Simulation summary

MACE-MPA-0 (machine-learned potential) predicts that MnAg2MgO4 in P2/m (-2.25% biaxial (001) strain at constant perpendicular cell length) has a strain energy of 10.15 meV atom⁻¹ and a half-trace of the in-plane stress tensor (compression negative) of -6.136 GPa.
MACE-MPA-0 (machine-learned potential) predicts that Mo6NbTi in P4/mmm (shear strain of +4.5% between the [110] and [001] directions) has a strain energy of 7.003 meV atom⁻¹ and a shear stress τ of 3.179 GPa.
MACE-MPA-0 (machine-learned potential) predicts that Ni6PdFe5 in Cmmm (uniaxial strain ε = -4.5% along [100]) has a strain energy of 8.528 meV atom⁻¹ and an axial stress under uniaxial loading (tensile positive) of -4.630 GPa.
PBEsol gives Fe5Pt2PdNi2 in P4/mmm (+1.2% biaxial strain in the (100) plane) (remark: doubtful) a strain energy of 4.577 meV atom⁻¹.
EAM (force field) gives CuTi3 in Pm-3m (under biaxial strain of -1% in the (110) plane) a strain energy of 1.922 meV atom⁻¹ and a half-trace of the in-plane stress tensor (compression negative) of -1.887 GPa.
GFN1-xTB (tight binding) predicts that In7P5As2 in I-4m2 (+1.5% biaxial strain in the (100) plane) has a strain energy of 3.725 meV atom⁻¹ and a half-trace of the in-plane stress tensor (compression negative) of 1.500 GPa.
r2SCAN predicts that SnFeNbLi in F-43m (under biaxial strain of -0.5% in the (001) plane) has a strain energy of 0.750 meV atom⁻¹ and a half-trace of the in-plane stress tensor (compression negative) of -1.476 GPa.
SevenNet-0 (machine-learned potential) predicts that Mo2W4Nb in Cm (under biaxial strain of +3% in the (001) plane) has a strain energy of 14.67 meV atom⁻¹ and a half-trace of the in-plane stress tensor (compression negative) of 4.737 GPa.
rSCAN predicts that ordered Ge0.875Si0.125 in Cm (+2.25% strain along the [100] axis, no transverse cell relaxation) has a strain energy of 5.539 meV atom⁻¹ and an axial stress under uniaxial loading (tensile positive) of 3.486 GPa.
PET-MAD-S 1.6 (machine-learned potential) gives SnIn2AgAu2 in R3m (-3.6% biaxial (0001) strain at constant perpendicular cell length) a strain energy of 32.04 meV atom⁻¹ and a half-trace of the in-plane stress tensor (compression negative) of -6.830 GPa.
PBEsol predicts that TiZrMg2O6 in R3 (under biaxial strain of -2.4% in the (11-20) plane) has a strain energy of 12.26 meV atom⁻¹ and a half-trace of the in-plane stress tensor (compression negative) of -7.543 GPa.
r2SCAN+D3(BJ) gives C12H8AuN5O3 in C2 (under biaxial strain of +1.5% in the (001) plane) a strain energy of 0.503 meV atom⁻¹ and a half-trace of the in-plane stress tensor (compression negative) of 0.498 GPa.
PET-OMAD-S (machine-learned potential) gives Au2Mg2Ba in I4/mmm (uniaxial strain ε = -0.75% along [001]) a strain energy of 0.227 meV atom⁻¹ and an axial stress under uniaxial loading (tensile positive) of -0.375 GPa.
PBEsol gives Cd4Zn2S3Te3 in Cm (-0.5% biaxial strain in the (001) plane) a strain energy of 0.493 meV atom⁻¹ and a half-trace of the in-plane stress tensor (compression negative) of -0.498 GPa.
r2SCAN predicts that Bi2Zn2Ba in I4/mmm (+1.5% strain along the [110] axis, no transverse cell relaxation) (remark: doubtful) has a strain energy of 0.974 meV atom⁻¹.
PBEsol gives hexagonal Ta2N in P-31m (uniaxial strain ε = -2.4% along [1-100]) (remark: doubtful) a strain energy of 8.198 meV atom⁻¹.